Calculated properties

Within r²SCAN+SOC, Hg4Zn2S3Se3 [No. 156] is found to have a mean atomic volume of 25.3 A^3/atom.

LaOsSi3 [No. 107] (under biaxial strain of -3% in the (001) plane) was studied in PET-OMat-S (machine-learned potential) (remark: without LO-TO splitting), where its highest Γ-point phonon frequency equals 409 cm^-1.

Within HISS, TiAl2 [P6222] (on the lattice of TiSi2) is found to have a calculated band gap of 0.00 eV.

Re3N [No. 187] was studied in r2SCAN, where its average DOS within approximately ±0.2 eV of the Fermi level equals 0.433 states/eV per atom and its average Fermi velocity equals 6.095 10⁵ m/s.

Within rev-vdW-DF2, ordered GeS1.5Se0.5 [No. 6] (lattice fixed to that of Hf2S3Se) is found to have a calculated direct band gap of 0.441 eV.

Within PBEsol, Ba6ZrO8 [No. 225] (remark: without LO-TO splitting) is found to have a highest Γ-point phonon frequency of 538 cm^-1.

Within PET-OMAD-S (machine-learned potential), ordered AlP0.6Sb0.4 [No. 160] is found to have a GH of 32.09 GPa, an E_VRH of 83.02 GPa, a C11 of 110.5 GPa, a C12 of 46.11 GPa, a C13 of 39.36 GPa and a C33 of 133.0 GPa.

Cs2KZrOF5 [No. 107] was studied in HSE06, where its ΔHf equals -3.25 eV atom⁻¹.